Computed values

r2SCAN gives a Ga atom (bonded to 4 O; to 5 O without the defect; 2.52 Å from the defect) at an O vacancy holding one H (charge +1; as H on metal; the missing O was bonded to 4 Ga; nearest metals Ga at 1.9 Å, Ga at 2.2 Å, Ga at 2.3 Å, Ga at 2.5 Å and Ga at 3.3 Å) in amorphous In-Ga oxide (In:Ga = 1:5) (remark: not checked against measurements; a learned potential made the glass; without the cell's charged background, about 0.2 eV higher per unit of positive charge; with the core hole its sign may differ) an initial-state Ga 1s binding-energy shift (relative to its element's mean in the defect-free film) of 0.25 eV and an initial-state Ga 1s binding-energy shift (relative to the same atom without the defect) of 0.20 eV.